DFT results

## triclinic C11H8N3NiS4 in P-1
r²SCAN+rVV10 results
atomic volume: 13.1 Å^3/atom

## Fe10O9F11 in P1
r²SCAN+U results
atomic volume: 11.1 Å^3/atom